First-principles data

[DFT-r2SCAN] Mg solute at the Σ13 (314̄0)/[0001] symmetrical tilt grain boundary of hcp Ru, Γ = 1/0.83 atoms/nm² (remark: not checked against measurements; the host has moments that may be an artifact): E(solute at its most stable site on either fracture surface) − E(solute on a substitutional site in bulk Ru) = -2.31 eV